Formula; Case; Method; Remark; Result
Sc- and H-doped o-ZrO2 (Pca2₁), Sc on 6.25% of cation sites and H on 3.12% of anion sites; stress-free, one Zr30Sc2O62H2 SQS, monodomain, 1 = long axis, 3 = polarization direction with fluorite as the nonpolar reference; LDA; not checked against measurements; "elastic modulus C11 392 GPa; elastic modulus C22 382 GPa; elastic modulus C33 372 GPa; elastic modulus C23 131 GPa; elastic modulus C13 126 GPa; elastic modulus C12 161 GPa"
interstitial H in amorphous In-Zn-O with an In/Zn atomic ratio of 5/1; structure 4, 174 atoms per cell; HSE06 (relaxed in HSE06) + transition-state theory with r2SCAN prefactors; "a learned potential made the glass; the activation energy is too high, to judge by measurements"; log10 of the diffusion pre-exponential factor D_0 in cm²/s, charge state +1, 100 to 400 °C -2.1